Calculated properties

Compound; System; Theory; Remark; Quadrupole coupling C_Q of ¹⁷O [MHz]
underdense amorphous InGaZnO4 of density 4.75 g/cm³; "O atom (bonded to 2 In and 2 Zn; 2.83 Å from the defect) at an O vacancy holding one H (charge -1; as H on metal; the missing O was bonded to 1 In and 3 Zn; nearest metals Zn at 1.7 Å, In at 2.0 Å, Zn at 2.3 Å, Zn at 3.1 Å and Zn at 3.2 Å)"; HSE06 on r²SCAN geometries; "such values missed their lab check; a learned potential made the glass; it may ionize in a larger cell; metals trap two of the electrons, and in HSE06 such forms are almost never as stable as charge +1"; 2.94